compound; symmetry; system; functional; remark; result
HgZn4SeTe4; Cm; -; DFT-HSE06; -; "shortest distance from Te to its first shell of neighbours 2.641 Å; longest distance from Te to its first shell of neighbours 2.818 Å"
Zr4PdPtSi4; C2/m; -; AM05; doubtful: it includes the strain energy of another functional's geometry; energy of formation -1.09 eV per atom
Fr2MgTe2; Ibam; -; DFT-PBEsol; -; static permittivity 8.6
Cd5STe4; Imm2; -; SCAN+rVV10; -; energy of formation -0.49 eV per atom
Be3CdTe4; P-43m; on the lattice of Be3ZnTe4; GLLB-SC; -; calculated band gap 2.65 eV
antifluorite potassium sulphide; -; +3% strain along the [111] axis, no transverse cell relaxation; DFT-PBEsol; -; "mean distance to the nearest neighbour 3.196 Å; shortest distance from S to its first shell of neighbours 3.196 Å; longest distance from S to its first shell of neighbours 3.259 Å"
Mo2Si; I4/mcm; +3.6% [100]/[001] shear strain; DFT-r2SCAN; -; lowest optical phonon at the zone centre (negative if imaginary) 140.3 cm⁻¹
tungsten digermanide; I4/mmm; -; DFT-PBEsol; -; volume 14.9 Å³ per atom
CaCd2In; Fm-3m; -; PET-OMAD-S (machine-learned potential); -; lowest optical phonon at the zone centre (negative if imaginary) 90.01 cm⁻¹
BaZrN2; P4/nmm; -; SCAN; -; volume 18.2 Å³ per atom
La2Zn2Sn; Immm; -; DFT-r2SCAN; -; resistivity at 300 K 101.3 μΩ cm
Ti4Ru; R-3m; -; rev-vdW-DF2; -; volume 15.8 Å³ per atom